Be$_{2}$Hf in P6/mmm, No. 191, Be-site As, 1 in 24 by DFT-r2SCAN → substitution energy -2.3 eV
CoNi$_{2}$Al$_{2}$ in R-3m, No. 166 by DFT-r2SCAN → density of states within about 0.2 eV of the Fermi level 0.563 states/eV per atom, spin polarisation near the Fermi level 3.29 %, largest spin moment on one atom 1.381 μB
tetragonal SrTiO3 in I4/mcm, Bi substituting for Sr, 1 in 8 by MACE-MPA-0+D3(BJ) (machine-learned potential) → substitution energy 5.1 eV
Ir$_{2}$CoPt in R3m, No. 160, neutral vacancy on the Co sublattice, 36-atom cell, from the pure elements by DFT-r2SCAN → defect formation energy 1.5 eV
CsBe$_{2}$I$_{5}$ in C2, No. 5, I-site Br (site 1 of 3), 1 in 20 by DFT-HSE06 → substitution energy -0.6 eV
YCuF6 in R-3, neutral F vacancy, 32-atom cell by DFT-HSE06 (remark: doubtful) → computed widest gap near the Fermi level 2.449 eV
PtSnV$_{2}$Se$_{8}$ in C2/m, No. 12, two-dimensional (2D) nanosheet, 2 layers by HSE06+D3(BJ) (remark: doubtful: the cells may differ in a second way, such as a distortion that only some of them made, so their differences needn't come from the stated change) → net moment 0.2 μB/atom
SrAu$_{4}$Sb in F-43m, No. 216, neutral vacancy on the Sr sublattice, 24-atom cell by DFT-PBEsol → density of states within about 0.4 eV of the Fermi level 0.396 states/eV per atom